Simulation summary

- AuVS2 [P6_3/mmc]: r2SCAN meta-GGA heat of formation -0.8 eV/atom
- HfZrTiPd4As4 [Pm]: r2SCAN meta-GGA heat of formation -0.8 eV/atom
- TlBa3IrO6 [R-3c]: r2SCAN meta-GGA heat of formation -2.1 eV/atom
- YAsOSe2 [P4/nmm]: r2SCAN+rVV10 heat of formation -1.8 eV/atom
- Y2ScCu2 [P4/mbm]: r2SCAN meta-GGA heat of formation -0.1 eV/atom
- SrAgGaGe2 [I-4m2]: r2SCAN meta-GGA heat of formation -0.3 eV/atom
- Sr2FeO3S [P4/nmm]: r2SCAN meta-GGA heat of formation -2.3 eV/atom
- KTi2Br7 [P2_1/m]: r2SCAN+U+rVV10 heat of formation -1.5 eV/atom
- La7Ru2Ag2 [Cmmm]: r2SCAN meta-GGA heat of formation -0.2 eV/atom
- SrCa10Ag3 [Fm-3m]: r2SCAN meta-GGA heat of formation -0.1 eV/atom
- Mg6CuAg [I4/mmm]: r2SCAN meta-GGA heat of formation -0.1 eV/atom
- CsAlP2TeS6 [C2]: r2SCAN+rVV10 heat of formation -0.7 eV/atom
- TiRhGa [P-62m]: r2SCAN meta-GGA heat of formation -0.8 eV/atom
- La2Au2As3 [C2/m]: r2SCAN meta-GGA heat of formation -1.0 eV/atom
- CuSeF6 [P-1]: r2SCAN meta-GGA heat of formation -1.7 eV/atom
- Ba2AlSbS5 [Pnma]: r2SCAN+rVV10 heat of formation -1.7 eV/atom